formula  symmetry  system  lab value  theory  remark  result
Cs2PtF2Br2  Pmm2  -  -  r²SCAN  -  density 4.913 g/cm³; mean distance to the closest neighbouring atom 2.450 Å; a 4.350 Å; cell parameter along the b axis 7.172 Å; c 7.136 Å; avg. 1NN shell distance (F site) 2.040 Å
MgZn₄SeTe₄  Imm2  +1.2% uniaxial strain along [001]  -  r²SCAN  -  strain energy per atom 0.526 meV atom⁻¹; uniaxial stress (tension positive) 0.501 GPa
ZnHg₃S₃Se  R3m  -  -  Stillinger-Weber (force field)  -  polycrystalline shear modulus in the Voigt-Reuss-Hill approximation 24.80 GPa; isotropic Young's modulus in the Voigt–Reuss–Hill (VRH) scheme 66.84 GPa; stiffness matrix element C11 109.5 GPa; stiffness matrix element C12 55.48 GPa; stiffness matrix element C13 53.56 GPa; stiffness matrix element C33 114.5 GPa
B-V2O5  C2/c  +4.5% biaxial strain in the (010) plane, other dimensions held  -  r²SCAN  -  mean distance to the closest neighbouring atom 1.689 Å; shortest O nearest-neighbour distance 1.627 Å; maximum distance from O to its first-shell neighbors 1.821 Å
SrSb2HfO6  R3  -  -  MACE-MPA-0 (machine-learned potential)  without LO-TO splitting  maximum zone-center phonon frequency (no LO-TO splitting) 647 1/cm
Ba4SeS2Te  Pmmm  +0.5% uniaxial strain along [001]  -  r²SCAN  -  strain energy per atom 0.142 meV atom⁻¹; uniaxial stress (tension positive) 0.246 GPa
KAlSiO₄  I4̄  -  KAlSiO4 (kaliophilite): size of the birefringence 0.005 (single crystal, at 589 nm); KAlSiO4 (kalsilite, P63): refractive index 1.542 (at 589 nm)  PBEsol  -  lowest q = 0 optical phonon frequency ν_opt (minus sign if imaginary) 83.25 1/cm; average ε∞ 2.381; zero-frequency electronic refractive index (directional average) 1.543; optical anisotropy Δn (ne − no) -0.004
VMoO2  R-3m  -  -  HSE06  -  mean atomic volume 10.3 Å^3/atom